First-principles data

CrTiSi3C5 (P3m1, trigonal) was studied in r2SCANh, where its magnetic moment equals 0.20 μB/atom.
Within GGA-PBEsol, Cu2MnSiSe4 (I-42m, tetragonal) (-0.8% biaxial strain parallel to (001)) is found to have a magnetic moment of 0.62 μB/atom.